[r2SCAN+rVV10] Na2SnF6 (P42/mnm): shear modulus G = 14 GPa, modulus of elasticity in tension = 37 GPa